DFT results

According to r2SCAN, YSc3O6 (Ia-3, No. 206) has a specific heat at constant volume at 298 K of 0.601 kJ/(kg K).
At the r2SCAN+rVV10 level, Ba5OSe4 (I4) shows a specific heat at constant volume at 298 K of 0.238 kJ/(kg K).
At the r2SCAN+rVV10 level, C10H10Cl4MnN2 (C2/c, No. 15) shows a specific heat at constant volume at 298 K of 0.818 kJ/(kg K).
According to r2SCAN, Ba3Sr4O7 (Immm, No. 71) has a specific heat at constant volume at 298 K of 0.367 kJ/(kg K).
At the r2SCAN level, chondrodite Mg5Si2O8F2 shows a specific heat at constant volume at 298 K of 0.855 kJ/(kg K).
At the r2SCAN+rVV10 level, In(TeO3)F (P2_1/c, No. 14) shows a specific heat at constant volume at 298 K of 0.384 kJ/(kg K).
According to r2SCAN+U, natalyite (NaVSi2O6) has a specific heat at constant volume at 298 K of 0.728 kJ/(kg K).
According to r2SCAN, BaMgO2 (Cmcm) has a specific heat at constant volume at 298 K of 0.426 kJ/(kg K).
According to r2SCAN, Gd5Lu3O12 (I2_12_12_1, No. 24) has a specific heat at constant volume at 298 K of 0.273 kJ/(kg K).
According to r2SCAN+rVV10, defect chalcopyrite HgGa2Se4 has a specific heat at constant volume at 298 K of 0.253 kJ/(kg K).
According to r2SCAN, Cd4ZnS5 (R3m, No. 160) has a specific heat at constant volume at 298 K of 0.341 kJ/(kg K).
At the r2SCAN level, Ca12Be17O29 (F-43m, No. 216) shows a specific heat at constant volume at 298 K of 0.862 kJ/(kg K).
According to r2SCAN, CuAuF4 (P-1) has a specific heat at constant volume at 298 K of 0.389 kJ/(kg K).
According to r2SCAN, CsNaHfO3 (Cmcm, No. 63) has a specific heat at constant volume at 298 K of 0.328 kJ/(kg K).
At the r2SCAN level, Al4C2SeS (I-4, No. 82) shows a specific heat at constant volume at 298 K of 0.611 kJ/(kg K).
According to r2SCAN+rVV10, Mg3BiSb (P3m1, No. 156) has a specific heat at constant volume at 298 K of 0.294 kJ/(kg K).